DFT results

gas-phase dissociative electron attachment e⁻ + Hf(OMe)4(CO) → Hf(OMe)3(CO)⁻ + OCH3; ωB97M-V//ωB97X-D3(BJ) (remark: not checked against measurements); thermochemical onset at 0 K: 3.82 eV
aqueous-phase HCl attack cleaving the Nb–N linkage of the NbO(OH)2-NHNbO(OH)2 cluster representing an oxidized niobium nitride surface, 3 further explicit waters, etchant at 1 mol/L, its parts already together, a path on which the metal first binds the new group; ωB97M-V/SMD//B3LYP-D4 (remark: this method missed its lab check; includes the metal's uptake of water; the metal may hold too few waters; forms with a further bridge, which can be much lower, were left out); electronic energy of the pre-reaction complex with respect to the separated reactants: -169.6 kJ/mol; electronic energy ΔE of the first TS (formation of the niobium-chlorine bond) with the isolated reactants as zero: -131.3 kJ/mol; electronic energy of the intermediate (bond intact, new non-water ligand on the metal) relative to separated reactants: -173.4 kJ/mol; E$_{el}$(product complex) − E$_{el}$(separated reactants): -198.8 kJ/mol
amorphous In-Ga-Zn oxide (In:Ga:Zn = 2:2:1), In atom (bonded to 5 O; 3.16 Å from the defect) at interstitial H (charge -1; as a hydroxyl; nearest metals Ga at 2.4 Å, In at 2.6 Å, In at 2.7 Å, In at 3.2 Å and In at 3.2 Å); r2SCAN meta-GGA (remark: not checked against measurements; a learned potential made the glass; metals trap two of the electrons, and in HSE06 such forms are almost never as stable as charge +1; includes a lasting rearrangement of the glass; without the cell's charged background, about 0.2 eV higher per unit of positive charge; with the core hole its sign may differ); initial-state contribution to the In 1s binding energy shift from the average over In atoms in the defect-free film: -0.34 eV; initial-state indium 1s core-electron binding energy minus that of the same atom without the defect: 0.05 eV
HBr on the 2×1 Ge(100) surface, each dimer half OH- and half H-terminated, with the OH ends all on one side of the row, coverage 0.78 × 10¹⁴ cm⁻², molecular state; r2SCAN+rVV10 (remark: at best metastable, as a reacted form is lower in r2SCAN+rVV10); surface deformation energy: 0.04 eV; molecular deformation energy on adsorption: 0.00 eV; adsorbate-slab interaction energy, excluding deformation energies: -0.36 eV; nonlocal dispersion contribution to the adsorption energy: -0.17 eV; ΔZPE of adsorption: 0.04 eV; highest harmonic ν̃ of the adsorbate: 2515 cm⁻¹
the gas-phase dissociation InCl2(dmp)⁺ → InCl2 + dmp⁺ (rearranged), dmp: 3-dimethylaminopropyl; ωB97M-V//ωB97X-D3(BJ) (remark: not checked against measurements); reaction energy for dissociation at 0 K: 0.15 eV
trisilicon tetranitride in P6$_3$/m, #176, β-Si$_3$N$_4$ type, [0001] tension, other stress components relaxed; r2SCAN meta-GGA; initial modulus of elasticity: 534 GPa
monoclinic hafnium(IV) oxide in P2$_1$/c, #14, boron in an interstitial position (B$_{\mathrm{i}}$), total spin moment of 0 μB in the +3 charge state and 1 μB in the +2 charge state, with a metastable structure in the +3 charge state; r2SCAN meta-GGA (remark: one charge is never the lowest (negative U); such energies were too low in their lab check); E$_{abs}$ for electron photoemission to the conduction band from q = +2 (vertical): 3.26 eV
hydroxylated m-ZrO$_2$(-111) with 4.5 bridging OH/nm², reaction O-H* + Hf(NO3)4 → O-Hf(NO3)3* + HNO3, A = 1.33 nm², P = 10 Pa; transition-state theory on optB88-vdW//r2SCAN+rVV10 (remark: r2SCAN+rVV10 missed its lab check on sticking probabilities; a higher saddle may lie on the way; a lower path may exist; the saddle may be that of another motion); log10(k$_{rev}$/s⁻¹) at 250 °C: 12.0; log10 of the reaction probability per surface collision at 250 °C: 0.0
SiOCH-like methylated a-SiO$_2$ (2.8 Si-CH$_3$/nm², 1.4 OH/nm²) after MoO$_2$Br$_2$ has reacted with surface O-H to give surface O-MoO$_2$Br and release HBr, H2 adsorbed, 1.45 nm² supercell; HSE06-D3(BJ)//r2SCAN+rVV10 (remark: not checked against measurements; one patch of a glass that a learned potential made; the slab may have a lower form); adsorption energy of the intact molecule, negative when bound: -0.08 eV
amorphous Al2O3 with 7.2 OH per nm², reaction O-[C3H9Si]* + Hf(NMe2)4 → O-Hf(NMe2)3* + [C3H9Si]NMe2 (Hf(NMe2)4 = tetrakis(dimethylamido)hafnium) at a full inhibitor layer of (dimethylamino)trimethylsilane (bound by SiMe3(NMe2) + H* → SiC3H9* + C2H7N; 2.7 per nm²), 1.11 nm² cell; optB88-vdW//r2SCAN+rVV10 (remark: not checked against measurements; from a constrained structure, not a true saddle; one patch of a glass that a learned potential made; the slab has a lower form; the true top may be higher); apparent activation energy relative to the separated reactants: 1.21 eV; activation energy from the adsorbed state: 2.28 eV
Al3Y in P63/mmc, interstitial Y; r2SCAN meta-GGA (remark: not checked against measurements; a lower path may exist); pressure derivative of the migration enthalpy, ∂H$_m$/∂p, for jumps within the basal plane: -0.4 Å³; in-plane attempt frequency ν* (Vineyard), basal plane: 29 THz; magnitude of the imaginary frequency at the saddle point for basal-plane migration: 1.3 THz
gas-phase reaction between TiBr$_4$ and atomic H yielding TiBr$_3$ and HBr by abstraction; transition-state theory with Eckart tunneling on PW6B95-D3(BJ)//ωB97X-D3(BJ) (remark: not checked against measurements); log10(k$_∞$/cm³ molecule⁻¹ s⁻¹) at 100 °C: -11.3; log10(k$_∞$/cm³ molecule⁻¹ s⁻¹) at 200 °C: -10.9; log10(k$_∞$/cm³ molecule⁻¹ s⁻¹) at 300 °C: -10.7; log10(k$_∞$/cm³ molecule⁻¹ s⁻¹) at 400 °C: -10.4